When Ga4TiO8 (space group C2/m) (+1.5% shear strain between [001] and [010]) is calculated with r²SCAN, the threshold energy for strong absorption (10 per micrometer) is 4.023 eV, the optical reflectance for 589 nm light is 12.53 %, the real refractive index (589 nm) is 2.096, the Im(ñ) at 589 nm is 0.000, the real refractive index (193 nm) is 2.011 and the Im(ñ) at 193 nm is 0.620.